Calculated properties

compound; theory; remark; mass density [g/cm3]; Young's modulus (Y) [GPa]; mean coordination of the cations; bond length averaged over all bonds [Å]; formation energy E_f [eV per atom]
a-HfO2–PbO (85 mol% HfO2, 15 mol% PbO); r2SCAN+rVV10; a learned potential made the glass; 9.168; 120; 6.16; 2.169; -3.44